Simulation summary

* tetragonal AuCdNNi2 (P4/mmm): r2SCAN+rVV10 formation energy from the elements 0.12 eV/atom
* orthorhombic HgSTeZn (I2_12_12_1), -0.75% uniaxial strain along [001]: GGA-PBEsol cell volume per atom 26.2 Å^3/atom
* tetragonal CdI4Li2 (P-42m): r2SCAN+D3(BJ)-ATM lowest optical phonon frequency at Γ (imaginary shown as negative) 39.39 1/cm, mean electronic dielectric constant ε∞ 3.559, long-wavelength index of refraction (isotropic average) 1.886, double refraction (ne − no) -0.002
* trigonal GaInSeTe (P3m1), -1.5% biaxial strain in the (0001) plane: DFT-LDA cell volume per atom 27.7 Å^3/atom